- InGaZnO4 (R3m) doped with silicon to 4.9×10²⁰ atoms/cm³ (4% of the indium sites), crystal with Ga and Zn in separate layers, periodic array of neutral dopants, at the undoped r2SCAN lattice, no spin-orbit coupling: TASK on r2SCAN geometries (remark: not checked against measurements) ratio of doped to pristine band group velocity at the Fermi level, with supercell folding corrected for 0.99, retained spectral weight (unfolded band, Fermi surface) 98 %, Si-projected weight of the band at E_F 0.5 %, Fermi-surface band character from the original atom on the dopant site, before substitution 1.1 %
- Ge (Fd-3m) with Ga on 1.56% of the Ge sites (6.8×10²⁰ cm⁻³), periodic array of neutral dopants, at the undoped r2SCAN lattice, no spin-orbit coupling, conduction band edge taken at L: LAK on r2SCAN geometries (remark: not checked against measurements) ratio of doped to pristine band group velocity at the Fermi level, with supercell folding corrected for 1, retained spectral weight (unfolded band, Fermi surface) 96 %, Ga-projected weight of the band at E_F 3.0 %, Fermi-surface band character from the original atom on the dopant site, before substitution 1.6 %
- β-Ga2O3 (space group C2/m) doped with 9.5×10²⁰ cm⁻³ W substituting for 2.5% of the Ga, periodic array of neutral dopants, site beside 6 O, at the undoped r2SCAN lattice, no spin-orbit coupling: LAK on r2SCAN geometries (remark: not checked against measurements; dopant states pin the Fermi level, so the carrier count is an estimate) relative conduction band velocity at E_F assuming one electron per dopant (doped over undoped, with the dopant-array band-folding correction) 0.99, Bloch spectral weight of the unfolded CB where E_F would lie if each dopant donated one electron 98 %, proportion of conduction-band wavefunction weight on W sites at E_F assuming one electron per dopant 0.8 %, fraction of the conduction band on the replaced host atom prior to doping, at the filling level for one electron per dopant 1.3 %
- InGaZnO4 (R3m) with Zr on 6.25% of the Ga sites (7.7×10²⁰ cm⁻³), crystal with Ga and Zn in separate layers, periodic array of neutral dopants, at the undoped r2SCAN lattice, no spin-orbit coupling: LAK on r2SCAN geometries (remark: not checked against measurements) ratio of doped to pristine band group velocity at the Fermi level, with supercell folding corrected for 0.98, retained spectral weight (unfolded band, Fermi surface) 98 %, Zr-projected weight of the band at E_F 0.5 %, Fermi-surface band character from the original atom on the dopant site, before substitution 1.0 %